First-principles data

Compound	Space group	Theory	Result
ordered Ba0.25Sr0.75Te	P4/mmm, tetragonal	r²SCAN	crystallographic density D_x 4.797 g/cc; mean nearest-neighbour (NN) spacing 3.354 Å; lattice parameter a 4.816 Å; cell parameter along the c axis 13.59 Å; Sr-site bond length averaged over the 6 nearest neighbours 3.394 Å
In2Se5	I4/m	GGA-PBEsol	atomic volume 26.6 Å³ per atom